{"formula": "ZrO₂(1̄11) (monoclinic, clean surface)", "case": "surface Zr atom (bonded to 6 O, and to Cl of the adsorbate; 1.3 Å below the adsorbate-free surface's top heavy atom; one of 4 alike) beside reacted Si2Cl6 (split into Cl4Si2 (on O and Zr) and 2 × Cl (on Zr)), surface coverage 0.75 nm⁻²", "xc": "HSE06 ΔSCF on r²SCAN+rVV10 geometries", "remark": "its lab check passed, but had no case like this; its calibration, in a metal, may not carry over; other products may be lower; less sure for a transition metal in a compound", "binding energy E_b of the zirconium 3d5/2 level with respect to the vacuum level of the surface without adsorbates (calibrated to one measured line) [eV]": 186.75}